Simulation summary

With DFT-r2SCAN, we obtain for trisodium oxybromide antiperovskite a me* of 0.32 m0.
Calculations on a neutral Si vacancy defect (Vac_Si) (site 4 of 5) in Pt7PdGeSi7 (Pm) (supercell of 32 atoms) with DFT-r2SCAN yield a DOS near EF (about ±0.4 eV) of 0.224 states/eV per atom.